First-principles data

Crystal, Case, Theory, Remark, Depth of the bulk conduction band minimum below the mean vacuum level of the two faces [eV]
free-standing (001) slab of tetragonal (P42/nmc) HfO2 with 6 cation layers, "indexed on a 3.6 × 3.6 × 5.2 Å cell, with 2 × (O replaced by 2 F) on each face per 25 Å² cell", r2SCAN+rVV10, not checked against measurements; it may have no barrier to the lower form; only metastable; the k-mesh can miss a band edge, 3.55